Bi₃SbS₆ (P2₁/m) by r2SCAN+D4 => formation energy -0.42 eV/atom
Cd2TeSe (I-42d), (001) surface by r²SCAN => surface energy 0.39 J/m2
UBr₃F (C2/m) by r2SCAN+rVV10 (remark: the magnetic order is undecided) => largest atomic moment 1.55 μB, magnetisation 0.16 T, lead of parallel spins over the best other order 0.0 meV per magnetic atom
NaRbTe₅ (Cm) by r2SCAN+rVV10 => net magnetic moment 0.00 μB/atom
IrNi₂ (I4/mmm) by r²SCAN => bulk modulus 248 GPa
Al₂PdTc (P4/mmm) by r²SCAN (remark: the magnetic order is undecided) => largest atomic moment 0.25 μB, magnetisation 0.06 T, size of the spin polarisation at Fermi level 39 %, lead of parallel spins over the best other order 2 meV per magnetic atom
InZnAsSe (Pmn2₁) by HSE => calculated least direct gap 1.09 eV, calculated band gap with spin-orbit coupling 1.03 eV
NiIr2 (Immm), (013) surface, no spin by r²SCAN => work function 5.54 eV
BeCdGe2Sb4 (I-4) by r²SCAN => net magnetic moment 0.00 μB/atom
Hg₂CuBS₄ (I4̄), neutral V_Cu, Cu-rich growth conditions by r²SCAN => formation energy 0.61 eV
GaSi₃C₃N (Pm) by DD-RSH-CAM with spin-orbit coupling => calculated band gap 3.87 eV
NiScSi (Pnma) by r2SCAN+rVV10 => bulk modulus 146 GPa
InGeSe (R-3m), scheme: MBD-FI, parts: layers by HSE06+TS (on r2SCAN+rVV10's structures) => exfoliation energy in HSE06+TS 18.8 meV/Å²
WLu₆O₁₂ (R3̄) by HSE => calculated least direct gap 4.42 eV, calculated band gap with spin-orbit coupling 4.24 eV
monoclinic HfO2 (P21/c) by DD-r2SCANH with spin-orbit coupling => excess of the least direct gap over the band gap by DD-r2SCANH 0.07 eV
TiK₂TeO₆ (P3̄1c) by r2SCAN+rVV10 => bulk modulus 82 GPa
Ag₂HfP₂O₈ (P3̄), non-spin-polarized by r2SCANh => calculated least direct gap 3.74 eV, density 5.17 g/cm³
Sn₄Hf₅ (P6₃/mcm) by r2SCAN+rVV10 => formation energy -0.48 eV/atom
Sb₃AsTe₃ (R3̄m), (0001) facet by r2SCAN+D4 => work function 4.26 eV
KSn2Br5 (I4/mcm) by r2SCAN+rVV10 => bulk modulus 17 GPa
Al₂Ag₂Te₃S (C2) by the study of doping limits (r2SCAN+rVV10, against HSE06's band edges) => n-type doping limit below the conduction-band bottom 1.023 eV, p-type doping limit above the valence-band top -0.03 eV
AuCu₆ (R3̄m), (101̄7) facet by r²SCAN => adsorption energy of whole H2O in r2SCAN -0.43 eV
wurtzite CdTe (P63mc), interstitial P by the study of a defect (r2SCAN, against HSE06's band edges) => defect's formation energy in mid-gap, under the growth that favours it 2.46 eV, interstitial's formation energy in mid-gap, from its element 2.46 eV
BiLaOSe₂ (P4/nmm) by r2SCAN+rVV10 => net magnetic moment 0.00 μB/atom